Computed values

Q: What does DFT (r2SCAN) give for the (031) facet of CoNiY [Imma, No. 74]?
A: The surface energy is 1.60 J/m2.

Q: What does hybrid DFT (HSE06) give for N3TaZn2 [Cmc2_1, No. 36]?
A: The formation energy is -0.58 eV/atom.

Q: What does DD-RSH-CAM with spin-orbit coupling give for AlGa2InO6 [P-1, No. 2]?
A: The calculated band gap is 5.77 eV.

Task: estimate the DFT (r2SCAN) result for the (01-12) facet of AgSbSe2 [R-3m, No. 166].
Answer: surface energy 0.24 J/m2